First-principles data

Within HSE06@PBE, the (11-20) surface of rhombohedral LaAgO2 (R-3m, No. 166) (5.7 Å slab) is found to have an electron affinity of 1.42 eV.
Within DFT-PBEsol, the (010) surface of monoclinic PtPdTe4 (C2/m, No. 12) (6.1 Å slab) is found to have a work function of 4.93 eV.
BaGa2As2 (P21/c) was studied in DFT-PBEsol, where its computed smallest direct gap equals 1.262 eV.
O substituting for N (next to 3 Al and 1 Ga) in GaAlNP (Pm) (1 in 8) was studied in DFT (LDA), where its density of states within about 0.4 eV of the Fermi level equals 0.092 states/eV per atom.